Computed values

V_Hf^× (site 3 of 3) in triclinic Hf5Ga2C3 (space group P-1) (30-site supercell, all Δμ = 0 relative to the elemental phases) was studied in SOGGA (remark: doubtful: it includes the strain energy of another functional's geometry), where its defect formation enthalpy ΔHf equals 6.0 eV. Within PET-OMat-S+D3(BJ) (machine-learned potential), a neutral Li interstitial in GaAlS3 (space group Pnma) (40-atom cell, from the pure elements) is found to have a defect formation enthalpy ΔHf of -1.7 eV. Within HSE06, Vac_Li^× (next to 5 Li, 4 N and 1 V) in tetragonal Li7VN4 (space group P42/nmc) (48-site supercell, all Δμ = 0 relative to the elemental phases) (remark: doubtful: it includes the strain energy of another functional's geometry) is found to have a defect formation enthalpy ΔHf of 3.1 eV. V_Ni^× (4-fold site) in tetragonal SrNi2Sb2 (space group P4/nmm) (30-site supercell, all Δμ = 0 relative to the elemental phases) was studied in r²SCAN, where its defect formation enthalpy ΔHf equals 0.2 eV. Within r²SCAN, V_Cs^× in orthorhombic Cs2Zn3S4 (space group Ibam) (36-site supercell, all Δμ = 0 relative to the elemental phases) is found to have a defect formation enthalpy ΔHf of 3.7 eV. Within GGA-PBEsol, a neutral Rh vacancy in Hf3Rh2NiInAl2 (space group Cm) (27-atom cell, from the pure elements) is found to have a defect formation enthalpy ΔHf of 3.0 eV. Within r²SCAN+D3(BJ)-ATM, N_i^× in tetragonal BaGaSbF (space group P4/nmm) (32-site supercell, all Δμ = 0 relative to the elemental phases) is found to have a defect formation enthalpy ΔHf of 0.7 eV. Within GGA-PBEsol, Sb_Zr^× (site 1 of 2) in tetragonal Zr3Pt4Sb4 (space group I-42m) (33-site supercell, all Δμ = 0 relative to the elemental phases) is found to have a defect formation enthalpy ΔHf of 2.9 eV. Within HSE06, V_S^× (site 3 of 3) in hexagonal Gd3CuSnS7 (space group P63) (24-site supercell, all Δμ = 0 relative to the elemental phases) (remark: doubtful: it includes the strain energy of another functional's geometry) is found to have a defect formation enthalpy ΔHf of 3.8 eV. Within HSE06, V_N^× (site 1 of 3) in trigonal Nb5MoC3N3 (space group P3m1) (48-site supercell, all Δμ = 0 relative to the elemental phases) (remark: doubtful: it includes the strain energy of another functional's geometry) is found to have a defect formation enthalpy ΔHf of 2.2 eV. Within TM, a neutral Sc vacancy in Sc3NiGa3Si2 (space group P31m) (27-atom cell, from the pure elements) (remark: doubtful: it includes the strain energy of another functional's geometry) is found to have a defect formation enthalpy ΔHf of 3.1 eV. Within GGA-PBEsol, V_Ta^× (site 1 of 2) in monoclinic TaNbC2 (space group P2/m) (24-site supercell, all Δμ = 0 relative to the elemental phases) is found to have a defect formation enthalpy ΔHf of 5.0 eV.